DFT results

1. HfZrTiSSe5 (P1): LAK (remark: doubtful: it includes the strain energy of another functional's geometry) ΔH_mix relative to Hf₂ZrSSe₅ (Cm) and ZrTi₂SSe₅ (Cm) 4.789 meV/atom